DFT results

Crystal  Symmetry  Case  Theory  Remark  Result
divanadium nitride  P-31m  Ir diffusion by exchange with a vacancy, V-site substitutional–vacancy pair, vacancy also on the V site  DFT (r2SCAN)  not checked against measurements; activation energies built on it missed their lab check  migration barrier (within the (001) plane) 2.61 eV; upper bound on the migration barrier (in all three dimensions) 3.45 eV; top of the highest hop in which the guest moves (above the lowest guest-vacancy pair) 2.03 eV
WBr5 adsorbate on a tetragonal WSi2(112) slab with Si termination and a pre-existing I adlayer of 5.6 atoms nm⁻²  -  simulation cell of 1.24 nm² in the surface plane  rev-vdW-DF2  this method missed its lab check on clean surfaces; the surface itself rearranges; the layer has a lower arrangement that the search missed; may include a further rebuilding of the surface; it binds differently on the clean surface  change in adsorption energy from the clean surface (positive if weaker) 2.82 eV
hafnium silicate  I4_1/amd  Hf vacancy neighboring a substitutional Ti impurity at the Hf site, charge -1, spin 1/2, about C1 symmetry, nucleus: Ti with 7 O at 1.81 to 2.15 Å, part of the defect, 4.0 Å from the atom with the most spin  hybrid DFT (HSE06)  transition-metal guests' couplings missed their lab check; this charge is never the stable one  isotropic ⁴⁷Ti hyperfine coupling a -0.01 MHz; axial ⁴⁷Ti hyperfine coupling b (A∥ = a + 2b) -0.06 MHz
clean cubic TaN(100) in a distorted geometry  -  C atom (bonded to 3 H and N; one of 4 alike) of intact adsorbed Zr(NEtMe)4, at a coverage of 0.65/nm²  RPBE ΔSCF on r2SCAN+rVV10 geometries  not checked against measurements; the thin slab distorts; the surface is metastable, as it has a lower form; the slab is probably too thin, so it may be 0.4 eV off; the hole is probably overscreened in this small cell  core-level C 1s binding-energy shift (relative to C bonded to 3 H and N in gaseous Zr(NEtMe)4, a mean over 4 such atoms, after adding the adsorbate-free surface's work function) -1.20 eV
the reaction HCOOH* → HCO* + OH* on Ir(111) precovered with 1.9 hfac per nm²  -  1.61 nm² cell, hfac: hexafluoroacetylacetonate  r2SCAN+rVV10//rev-vdW-DF2  the same calculation in rev-vdW-DF2 missed its lab check on clean surfaces' barriers  activation barrier from the adsorbed reactant 0.33 eV
diamond-cubic germanium  Fd-3m  substitutional Pd dopant, μ_tot(q = -1) = 1 μB, μ_tot(q = -2) = 0 μB  HISS  the spin is unsure; the carrier changes its orbital on the way; from an extrapolated curve; such barriers missed their lab check, and real ones can be far lower  classical capture barrier from the configuration-coordinate curves (hole capture at charge -2) 0.61 eV
ordered In0.25Al0.75P  P-43m  substitutional S impurity at the P site, chemically ordered alloy  DFT (r2SCAN)  -  Bader charge of the S atom (defect charge +1) -1.51 e
Si(111)-(2×2) with adatoms and rest atoms and 7.8 HBr nm⁻² adsorbed on the initially clean surface  -  removal of one surface atom as SiBr4(g), lateral cell area of 1.53 nm²  r2SCAN+rVV10  not checked against measurements; a rebuilt layer, which a real surface needn't reach; an upper bound  removal energy (at the easiest site found, with any ligands taken from the surface) 1.45 eV
adsorbate-free Pd(111)  -  C atom (bonded to O and 2 C, and to Pd of the surface; C-O 1.35 Å, C-C 1.43 to 1.52 Å, C-surface Pd 2.16 Å) of intact adsorbed hexafluoroacetylacetone (enol), at a coverage of 0.95/nm²  RPBE ΔSCF on r2SCAN+rVV10 geometries  not checked against measurements  core-level C 1s binding-energy shift (relative to C bonded to O and 2 C in gaseous Hhfac, 1.31, 1.36 and 1.52 Å from its heavy neighbours, after adding the adsorbate-free surface's work function) -3.05 eV
Mo(100) surface carrying 7.6 adsorbed hydrogen atoms per nm², with no termination before adsorption  -  lateral cell area of 0.79 nm²  r2SCAN+rVV10  r2SCAN+rVV10's magnetism here may be an artefact; this method missed its lab check on level shifts  work function 4.74 eV; change in work function from the unmodified surface 0.59 eV
a single Al adatom at a close-packed step of Ta(110)  -  -  DFT (PBEsol)  -  distance to the nearest Ta atom (at the step's foot) 2.65 Å; Bader charge (at the step's foot) 0.10 e; magnitude of its Hirshfeld spin moment (at the step's foot) 0.00 μB
α-Al2O3  R-3c  interstitial Ru, charge +1, spin 1/2, about Ci symmetry, nucleus: O with 4 Al at 1.89 to 2.13 Å and 1 Ru at 2.08 Å, 2.08 Å from the atom with the most spin, mean of 4 alike  hybrid DFT (HSE06)  -  principal ¹⁷O hyperfine value (smallest in size) -3.84 MHz; principal ¹⁷O hyperfine value (middle in size) -4.07 MHz; principal ¹⁷O hyperfine value (largest in size) -8.62 MHz; core-polarization part of the isotropic ¹⁷O hyperfine coupling 0.15 MHz
tungstenite (tungsten disulfide)  P6_3/mmc  W vacancy neighboring a substitutional Ta impurity at the W site, 2H polytype, at the measured lattice, charge -1, atom: Ta with 6 S at 2.40 to 2.46 Å and 1 W at 3.05 Å, part of the defect  DFT (r2SCAN)  -  Bader charge of Ta (ground state) 1.80 e
4H-silicon carbide  -  Si vacancy neighboring a substitutional Mg impurity at the Si site, kk configuration on Si sites, total magnetic moment 0 μ_B for q = 0 and 1 μ_B for q = -1, metastable configuration for q = -1  DD-r2SCAN + one-dimensional multiphonon theory with HSE06 coupling  the same atoms are lower as another defect; the spin is unsure; may be a broken-symmetry spin state; from an extrapolated curve; other routes probably dominate; such values missed their lab check badly, and real capture can be far faster  direct multiphonon capture cross-section at 300 K (hole capture at charge -1) 2.7e-21 cm²
amorphous Ga-Zn oxide (Ga:Zn = 5:1)  -  O atom (bonded to 3 Ga; 3.89 Å from the defect) at an O vacancy (charge +2; the missing O was bonded to 3 Ga; nearest metals Ga at 1.5 Å, Ga at 2.0 Å, Ga at 2.8 Å, Ga at 3.0 Å and Ga at 3.4 Å)  LAK on r2SCAN geometries  such values missed their lab check; a learned potential made the glass  quadrupole coupling C_Q of ¹⁷O 4.84 MHz
amorphous indium gallium zinc oxide with an atomic ratio of In:Ga:Zn = 1:4:1  -  O atom (bonded to 3 Ga at 1.85 to 1.91 Å), pristine, quenched model 6  HSE06 on r2SCAN geometries  such values missed their lab check; a learned potential made the glass  quadrupole coupling C_Q of ¹⁷O 7.26 MHz